Calculated properties

8-formula-unit perovskite BaZrO3 cell containing 1 Y and 1 Nb in place of Zr atoms, minimum-energy arrangement found, unstressed, SG P4/m, axes of the pseudocubic cell labeled a ≤ b ≤ c, single domain, T = 0 K, fixed strain
functional: LDA
remark: not checked against measurements
effective dielectric constant along the b axis over a ±1 MV/cm field range: 71.9
induced polarisation along the b axis at 1 MV/cm: 6.28 μC cm⁻²
b-axis energy storage density (ESD) at 1 MV/cm: 2.94 J/cm³